Simulation summary

Se3Cl2 (space group No. 14), +1.2% [100] uniaxial strain; PET-MAD-S 1.6+D3(BJ) (machine-learned potential); strain energy E_s 0.249 meV per atom; applied uniaxial stress (σ > 0 for tension) 0.248 GPa